Calculated properties

Crystal & Theory & Remark & lg(k$_{rev}$/s⁻¹) at 300 °C, site-normalised, unit coverages \\
\hline
loss of one H atom from adsorbed SiHI to the Co/Si-terminated CoSi(100) surface, leaving SiI* and H* & harmonic transition-state theory on optB88-vdW//rev-vdW-DF2 & the same calculation in rev-vdW-DF2 missed its lab check on barriers & 12.5 \\
CHCHCHCC* dissociation to C$_2$H$_2$* + CHCC* on NbSi$_2$(10-12)-Si & harmonic transition-state theory on RPBE//rev-vdW-DF2 & the surface itself rearranges; the barrier may be far too high, as the path may not begin at the reactant's lowest pose & 0.1 \\